Calculated properties

## Ir in Fm-3m, solute Si on the (111) surface, unreconstructed, with the B step (close-packed, with a triangular microfacet), on the vicinal (332) surface with terraces 12.5 Å wide, one Si per 8.1 Å of step, with Si in place of a top-layer Ir atom at the step's foot
PBEsol results
remark: the guest largely left this site as it relaxed
z − z(unrelaxed step edge): -0.99 Å
lateral distance from the unrelaxed step edge (positive towards the lower terrace): 1.64 Å
minimum Si-Ir distance: 2.37 Å

## Rh in Fm-3m, no. 225, adsorbed atomic H on the (111) surface, unreconstructed, with the B step (close-packed, with a triangular microfacet), on the vicinal (332) surface with terraces 12.3 Å wide, one H per 8.0 Å of step, with H at the step, bonded to 1 Rh of the terrace, 2 Rh of the step's foot and 1 Rh of the step's edge
PBEsol results
z − z(unrelaxed step edge): -1.03 Å
lateral distance from the unrelaxed step edge (positive towards the lower terrace): 1.63 Å
minimum H-Rh distance: 1.88 Å

## Al in Fm-3m, adsorbed atomic O on the (111) surface, unreconstructed, with the B step (close-packed, with a triangular microfacet), on the vicinal (332) surface with terraces 13.1 Å wide, one O per 8.5 Å of step, with O at the step, bonded to 2 Al of the step's edge
PBEsol results
z − z(unrelaxed step edge): 0.70 Å
lateral distance from the unrelaxed step edge (positive towards the lower terrace): 0.39 Å
minimum O-Al distance: 1.75 Å

## Ru in P63/mmc, no. 194, adsorbed atomic I on the (0001) surface, unreconstructed, with the B step (close-packed, with a triangular microfacet), on the vicinal (01-19) surface with terraces 10.5 Å wide on average, between A and B steps in turn, one I per 8.1 Å of step, with I at the step, bonded to 1 Ru of the step's edge and 1 Ru of the terrace
PBEsol results
z − z(unrelaxed step edge): 0.47 Å
lateral distance from the unrelaxed step edge (positive towards the lower terrace): 2.50 Å
minimum I-Ru distance: 2.66 Å

## Cu in Fm-3m, no. 225, solute Mg on the (111) surface, unreconstructed, with the A step (close-packed, with a square microfacet), on the vicinal (557) surface with terraces 12.4 Å wide, one Mg per 7.6 Å of step, with Mg attached to the step as an adatom
PBEsol results
z − z(unrelaxed step edge): 0.05 Å
lateral distance from the unrelaxed step edge (positive towards the lower terrace): 2.29 Å
minimum Mg-Cu distance: 2.58 Å